Task: estimate the LDA result for a sheet of Ti2VSn2S10 (C2/m) (1 layer).
Answer: workfunction 6.1 eV

Task: estimate the PET-OMat-S+D3(BJ) (machine-learned potential) result for ScSb3Se4Te2 (Pm).
Answer: V/N 27 Å³/atom

Q: What does optPBE-vdW give for hexagonal intermetallic YbFe2(10-10) surface (P63/mmc, #194) (8.6 Å slab)?
A: The workfunction is 3.1 eV.

Q: What does LDA give for monoclinic intermetallic AgIn(100) surface (P21/m, #11) (9.7 Å slab) (remark: doubtful: it includes the strain energy of another functional's geometry)?
A: The γ_surf is 0.8 J m-2.

Task: estimate the PBEsol result for the point defect N_O (site 2 of 3) in Sr2Sb2O7 weberite (1 in every 28 substituted).
Answer: computed energy of the lowest unoccupied state relative to the highest occupied state 0.374 eV

Q: What does r²SCAN+SOC give for tetragonal hafnium bismuth antimonide (Hf4Bi7Sb) (I-42m, #121)?
A: The E_f is -0.1 eV per atom.

Q: What does PBEsol+D3 give for the (100) surface of Zn5S4Te (I-4) (17.4 Å film)?
A: The ionization potential is 5.3 eV.

Q: What does r2SCAN give for a (010)-oriented surface of monoclinic thallium bismuth telluride (Tl5BiTe4) (C2/m, #12) (9.0 Å slab)?
A: The ionization potential is 4.5 eV.

Task: estimate the HSE03 result for the (110) surface of Sc2NbZn (P4/mmm) (4.3 Å film).
Answer: computed band gap Eg 0.0 eV

Task: estimate the LDA result for vanadium replacing Ti in tetragonal silver copper titanium sulfide (Ag2CuTiS4) (I-42m, #121) (1 in every 4 substituted) (remark: doubtful: it includes the strain energy of another functional's geometry).
Answer: ΔE_sub 0.8 eV

Task: estimate the r2SCAN result for trigonal magnesium zinc oxide (MgZnO2) (P3m1, #156).
Answer: lattice parameter a 3.263 Å and lattice parameter c 5.127 Å

Q: What does TASK give for hexagonal close-packed Ni(10-11) surface (9.4 Å slab)?
A: The magnetization M is 0.8 Bohr magnetons per atom.

Q: What does PBEsol give for the point defect B_C (next to 4 Nb and 1 Ta) in trigonal tantalum niobium carbide (TaNbC2) (P-3m1, #164) (1 in every 16 substituted) (remark: doubtful)?
A: The ΔE_sub is 0.6 eV.

Q: What does PBEsol give for L12 CrPt3(111) surface (Pm-3m, #221) (4.5 Å slab) (remark: doubtful)?
A: The magnetization M is 0.6 Bohr magnetons per atom.

Task: estimate the LDA+SOC result for the (101) surface of FeIn2S4 (I-42m) (4.9 Å film).
Answer: density of states within about 0.2 eV of the Fermi energy 0.666 states/eV per atom, maximum site-projected spin moment 3.041 μB and highest atom-resolved orbital moment mL in absolute value 0.156 μB

Task: estimate the HSE06 result for the point defect Rh_Al (6-fold site) in δ-Pd2Al3 (P-3m1, #164) (1 in every 27 substituted) (remark: doubtful: it includes the strain energy of another functional's geometry).
Answer: ΔE_sub 2.4 eV

Task: estimate the HSEsol result for tetragonal intermetallic Ta3Mo4Cr(110) surface (P4/mmm, #123) (8.9 Å slab).
Answer: density of states within about 0.2 eV of the Fermi energy 0.575 states/eV per atom

Task: estimate the PBE0 result for monoclinic Al5GaNP3As2 (Pm, #6).
Answer: computed band gap Eg 1.6 eV

Task: estimate the PBEsol result for the point defect Re_Ti in L21 TiCu2Al (1 in every 8 substituted).
Answer: ΔE_sub 2.7 eV

Q: What does HSE06 give for the point defect Va_As^{0} (site 2 of 2) in orthorhombic La5As4Sb (Immm, #71) (supercell size: 50 atoms, reference: pure elements) (remark: doubtful: it includes the strain energy of another functional's geometry)?
A: The ΔEf is 3.4 eV.

Q: What does HSE06 give for the point defect Ge_Ga (site 4 of 4) in rhombohedral HgGa4Sb4Se (R3m, #160) (1 in every 16 substituted)?
A: The computed energy of the lowest unoccupied state relative to the highest occupied state is 0.000 eV.

Task: estimate the r²SCAN+SOC result for ZrSi2 (P21/m).
Answer: density of states within about 0.4 eV of the Fermi energy 0.268 states/eV per atom

Q: What does r²SCAN+D3(BJ) give for ThOHCl (R-3m)?
A: The lattice parameter a is 3.915 Å and the lattice parameter c is 30.32 Å.

Task: estimate the r2SCAN result for trigonal iron cobalt germanide (Fe2Co3Ge) (P-3m1, #164) (remark: doubtful).
Answer: density of states within about 0.4 eV of the Fermi energy 0.357 states/eV per atom and near-EF spin polarization -17.36 %

Q: What does SCAN0 give for the point defect Al_V in orthorhombic nickel vanadium oxide (Ni3V2O8) (Cmce, #64) (1 in every 4 substituted)?
A: The total magnetization of the cell is 10 μB and the maximum site-projected spin moment is 1.733 μB.

Q: What does PBEsol give for Ga substituting for Cd in CdZn3SeTe3 (R3m) (1 in 4)?
A: The ΔE_sub is 0.9 eV.

Task: estimate the HSE06 result for a (110)-oriented slab of intermetallic ScPtAgZn (~9 Å thick, outermost Ag replaced by Cd).
Answer: workfunction 3.9 eV

Task: estimate the PBEsol result for the point defect Hg_Al in triclinic AlPS3Se (P1, #1) (1 in every 6 substituted).
Answer: computed maximum bandgap in the neighbourhood of the Fermi energy 1.632 eV and computed energy of the lowest unoccupied state relative to the highest occupied state 0.000 eV

Task: estimate the HSEsol result for a (001)-oriented surface of tetragonal yttrium silver selenide (YAgSe2) (P-421m, #113) (8.6 Å slab).
Answer: computed band gap Eg 2.7 eV

Q: What does PBEsol give for a neutral Zn interstitial in Cd5ZnS2Te4 (Pm) (24-atom cell, from the pure elements)?
A: The ΔEf is 1.9 eV.

Q: What does r2SCAN give for orthorhombic intermetallic Fe3RhPd2(100) surface (Cmmm, #65) (3.8 Å slab)?
A: The density of states within about 0.2 eV of the Fermi energy is 0.908 states/eV per atom, the near-EF spin polarization is -68.46 % and the maximum site-projected spin moment is 3.316 μB.

Q: What does r²SCAN+rVV10 give for the point defect Fe_Mo (next to 6 Al and 8 Mo) in tetragonal intermetallic Mo4Al3 (I4/mmm, #139) (1 in every 20 substituted)?
A: The density of states within about 0.4 eV of the Fermi energy is 0.526 states/eV per atom.